Compound & System & Functional & Remark & Result \\
\hline
In-Zn-O in the amorphous phase (In:Zn at. ratio 1:5) & quenched structure 5, no defects & HSE06 ΔSCF on r2SCAN geometries & such values missed their lab check; a learned potential made the glass & change in the mean binding-energy difference O 1s less In 3d (relative to crystalline In2O3) -0.04 eV; change in the mean binding-energy difference O 1s less Zn 2p (relative to crystalline ZnO) -0.41 eV \\
amorphous 4:1:1 indium-gallium-zinc oxide & quenched structure 5, no defects & r2SCAN ΔSCF & such values missed their lab check; a learned potential made the glass & change in the mean binding-energy difference O 1s less In 3d (relative to crystalline In2O3) -0.05 eV; change in the mean binding-energy difference O 1s less Ga 2p (relative to crystalline β-Ga2O3) -0.37 eV; change in the mean binding-energy difference O 1s less Zn 2p (relative to crystalline ZnO) -0.52 eV \\
amorphous 1:2:1 indium-gallium-zinc oxide & quenched structure 6, no defects & LAK ΔSCF on r2SCAN geometries & such values missed their lab check; a learned potential made the glass & change in the mean binding-energy difference O 1s less In 3d (relative to crystalline In2O3) 0.21 eV; change in the mean binding-energy difference O 1s less Ga 2p (relative to crystalline β-Ga2O3) -0.24 eV; change in the mean binding-energy difference O 1s less Zn 2p (relative to crystalline ZnO) -0.28 eV \\
amorphous 10:1:1 indium-gallium-zinc oxide & defect-free & r2SCAN ΔSCF & such values missed their lab check; a learned potential made the glass & change in the mean binding-energy difference O 1s less In 3d (relative to crystalline In2O3, highest of 7 quenched samples) -0.01 eV; scatter (1σ) of the change in the mean binding-energy difference O 1s less In 3d (over 7 quenched samples) 0.06 eV; change in the mean binding-energy difference O 1s less Zn 2p (relative to crystalline ZnO, mean over 7 quenched samples) -0.55 eV; change in the mean binding-energy difference O 1s less Zn 2p (relative to crystalline ZnO, lowest of 7 quenched samples) -0.68 eV; change in the mean binding-energy difference O 1s less Zn 2p (relative to crystalline ZnO, highest of 7 quenched samples) -0.34 eV; scatter (1σ) of the change in the mean binding-energy difference O 1s less Zn 2p (over 7 quenched samples) 0.11 eV \\